At the r²SCAN level, Ge [Fd-3m] (in shear on (111) along [1-10], other stresses relaxed) shows a distance between the Ge-Ge neighbours that the load stretches most (at 17.5% shear strain) of 2.495 Å, a distance between the Ge-Ge neighbours that the load stretches most (at 21% shear strain) of 2.508 Å, a distance between the Ge-Ge neighbours that the load stretches most (at 24.5% shear strain) of 2.521 Å, a distance between the Ge-Ge neighbours that the load stretches most (at 28% shear strain) of 2.535 Å and a distance between the Ge-Ge neighbours that the load stretches most (at 31.5% shear strain) of 2.551 Å.